First-principles data

| Compound | Space group | Method | Enthalpy of formation [eV atom⁻¹] |
|---|---|---|---|
| Cs2BO2(OH) | Pnma | DFT-r2SCAN | -2.00 |